Computed values

| crystal | space group | system | theory | remark | result |
|---|---|---|---|---|---|
| Cu (copper) | Fm-3m | Si impurity on the (100) surface, non-reconstructed (9 -1 1) slab, steps ∥ [011], 11.4 Å terraces, 7.6 Å of step per Si atom | GGA-PBEsol | not checked against measurements | binding energy to the step (from its best terrace site to its best step site, positive if it gathers at steps) 0.12 eV; change in the step energy per length (on moving the Si from the terrace to the step) -16 meV/Å; log10 of the ratio of its best step site's occupancy to its best terrace site's (dilute Boltzmann estimate at 25 °C) 2.1; log10 of the ratio of its best step site's occupancy to its best terrace site's (dilute Boltzmann estimate at 200 °C) 1.3; log10 of the ratio of its best step site's occupancy to its best terrace site's (dilute Boltzmann estimate at 400 °C) 0.9 |
| Ru (ruthenium metal) | P6<sub>3</sub>/mmc | Sn impurity on the (0001) surface, close-packed type A step with a fourfold microfacet, unreconstructed (01-19) vicinal slab, step types alternating between A and B, terraces of mean width 10.5 Å, 8.1 Å of step length per Sn atom | GGA-PBEsol | not checked against measurements | binding energy to the step (from its best terrace site to its best step site, positive if it gathers at steps) 0.39 eV; change in the step energy per length (on moving the Sn from the terrace to the step) -48 meV/Å; log10 of the ratio of its best step site's occupancy to its best terrace site's (dilute Boltzmann estimate at 25 °C) 6.6; log10 of the ratio of its best step site's occupancy to its best terrace site's (dilute Boltzmann estimate at 200 °C) 4.2; log10 of the ratio of its best step site's occupancy to its best terrace site's (dilute Boltzmann estimate at 400 °C) 2.9 |